DFT results

HISS run on C2 Cr2 Sr1 [I4/mmm, #139] (remark: doubtful) finished: frequency of the lowest Γ-point optical mode (negative values denote imaginary frequencies) = 48.29 cm^-1
HSE06 run on HfTi2InC [P4/mmm] finished: frequency of the lowest Γ-point optical mode (negative values denote imaginary frequencies) = 122.2 cm^-1
PBEsol run on Au2AsPO8 [C2] finished: frequency of the lowest Γ-point optical mode (negative values denote imaginary frequencies) = 87.51 cm^-1, average ε∞ = 4.152, long-wavelength refractive index n∞ averaged over polarisation directions = 2.038
r2SCAN run on As1 Mg4 P2 Rb1 [P4/mmm, #123], uniaxial [100] strain of +3.6%, laterally clamped finished: frequency of the lowest Γ-point optical mode (negative values denote imaginary frequencies) = 20.76 cm^-1
HSE06 run on Al1 As1 In1 P1 [Pmm2, #25], [001] axis strained uniaxially by -1.5% finished: frequency of the lowest Γ-point optical mode (negative values denote imaginary frequencies) = 51.84 cm^-1
HSE06+D3 run on Cl4 Pb1 [I-42m, #121], pressurized to 3 GPa finished: frequency of the lowest Γ-point optical mode (negative values denote imaginary frequencies) = 75.04 cm^-1
PBEsol run on ScGaAlN3 [Imm2], -0.75% uniaxial strain along [010] finished: frequency of the lowest Γ-point optical mode (negative values denote imaginary frequencies) = 157.3 cm^-1
HSE06 run on Ag2 O3 [Fdd2, #43], -1% biaxial strain parallel to (100) finished: frequency of the lowest Γ-point optical mode (negative values denote imaginary frequencies) = 116.5 cm^-1
rVV10 run on F6 N1 O2 Ru1 [Cmmm, #65], pressurized to 6 GPa finished: frequency of the lowest Γ-point optical mode (negative values denote imaginary frequencies) = -52.29 cm^-1
r2SCAN run on Al2 Pt1 Rh1 [P4/mmm, #123] finished: frequency of the lowest Γ-point optical mode (negative values denote imaginary frequencies) = 92.33 cm^-1
r2SCAN run on Co1 Cu1 Ga2 Ni1 [P3m1, #156] finished: frequency of the lowest Γ-point optical mode (negative values denote imaginary frequencies) = 99.74 cm^-1
PBEsol run on Sr2ScBiO6 [R-3], on the lattice of Ba2ScBiO6 finished: frequency of the lowest Γ-point optical mode (negative values denote imaginary frequencies) = -41.05 cm^-1
PBEsol run on Fe1 Si2 [P4/mmm, #123], -1.6% biaxial strain parallel to (001) finished: frequency of the lowest Γ-point optical mode (negative values denote imaginary frequencies) = 235.7 cm^-1
PBEsol run on Ca1 Ir1 Ta1 [P4/nmm, #129] finished: frequency of the lowest Γ-point optical mode (negative values denote imaginary frequencies) = 104.3 cm^-1, e-ph resistivity at 300 K (I ∥ ab) = 11.25 μΩ-cm, e-ph resistivity at 300 K (I ∥ c) = 65.60 μΩ-cm, total EPC strength λ = 0.211, mean free path le of conduction electrons at 300 K = 10.42 nm
PBEsol run on Ge1 Na1 P1 [R3m, #160] finished: frequency of the lowest Γ-point optical mode (negative values denote imaginary frequencies) = 106.3 cm^-1, average ε∞ = 10.62, direction-averaged lattice contribution to the thermal conductivity at 300 K = 6.788 W/m·K, lattice contribution to the thermal conductivity normal to the c axis at 300 K = 9.046 W/m·K, c-axis phonon thermal conductivity κph at T = 300 K = 2.271 W/m·K, mean phonon thermal conductivity κph at 300 K, excluding phonon-isotope scattering = 7.239 W/m·K
PBEsol run on C1 Mg1 Ni1 Rh2 [P4/mmm, #123], -1.6% biaxial strain parallel to (110) finished: frequency of the lowest Γ-point optical mode (negative values denote imaginary frequencies) = 92.64 cm^-1
PBEsol run on Be2 Mg2 S1 Te3 [Pmm2, #25] finished: frequency of the lowest Γ-point optical mode (negative values denote imaginary frequencies) = 35.20 cm^-1, average ε∞ = 6.326, long-wavelength refractive index n∞ averaged over polarisation directions = 2.515
r2SCAN run on Ge1 Pb2 Se8 Si1 [C2/m, #12] finished: frequency of the lowest Γ-point optical mode (negative values denote imaginary frequencies) = -83.86 cm^-1
PBEsol run on Ca1 Co1 H6 K1 [F-43m, #216] finished: frequency of the lowest Γ-point optical mode (negative values denote imaginary frequencies) = 149.5 cm^-1, average ε∞ = 3.906, long-wavelength refractive index n∞ averaged over polarisation directions = 1.976, Δn (ne − no) = 0.000
PBEsol run on Al2 B2 N5 Y1 [Imm2, #44] finished: frequency of the lowest Γ-point optical mode (negative values denote imaginary frequencies) = 37.21 cm^-1
HSE06 run on V1 W2 [C2/m, #12] finished: frequency of the lowest Γ-point optical mode (negative values denote imaginary frequencies) = 156.2 cm^-1
PBEsol run on Al1 Cu2 O1 Se3 Tl1 [P1, #1] finished: frequency of the lowest Γ-point optical mode (negative values denote imaginary frequencies) = 44.50 cm^-1
optPBE-vdW run on Ca2AuMg [P4/mmm] finished: frequency of the lowest Γ-point optical mode (negative values denote imaginary frequencies) = 34.39 cm^-1
LDA run on Cu1 Pt2 W1 [P4/mmm, #123] finished: frequency of the lowest Γ-point optical mode (negative values denote imaginary frequencies) = 105.6 cm^-1
r2SCAN run on Hg4LaCd [P4/mmm] finished: frequency of the lowest Γ-point optical mode (negative values denote imaginary frequencies) = 28.93 cm^-1
r2SCAN run on InB4AsSb4 [R3m] finished: frequency of the lowest Γ-point optical mode (negative values denote imaginary frequencies) = 14.35 cm^-1
PET-MAD-S 1.6 (machine-learned potential) run on P2 Zn1 [Pna2_1, #33] finished: frequency of the lowest Γ-point optical mode (negative values denote imaginary frequencies) = 84.15 cm^-1
PET-OMAD-S (machine-learned potential) run on CaAsN [P21/m] finished: frequency of the lowest Γ-point optical mode (negative values denote imaginary frequencies) = 86.64 cm^-1
r2SCAN run on Ba1 N2 Ti1 [I-42d, #122], pressurized to 5 GPa finished: frequency of the lowest Γ-point optical mode (negative values denote imaginary frequencies) = 86.53 cm^-1, average ε∞ = 7.059, long-wavelength refractive index n∞ averaged over polarisation directions = 2.657, Δn (ne − no) = -0.167
r2SCAN run on AlPd2 [I4/mmm] finished: frequency of the lowest Γ-point optical mode (negative values denote imaginary frequencies) = 116.7 cm^-1
PBEsol run on Nb1 Pd1 [Pmma, #51] finished: frequency of the lowest Γ-point optical mode (negative values denote imaginary frequencies) = 73.48 cm^-1
PET-OMat-S (machine-learned potential) run on As3 P1 Sc4 [Cmmm, #65], [010] axis strained uniaxially by +1.5% finished: frequency of the lowest Γ-point optical mode (negative values denote imaginary frequencies) = 110.0 cm^-1